Q: What does r2SCAN+rVV10 give for acetone adsorbed on bare Cu(111) (0.88 nm² cell)?
A: The shortest distance from the molecule's O to the surface's Cu is 2.12 Å and the net Bader charge of the adsorbed molecule is -0.02 e.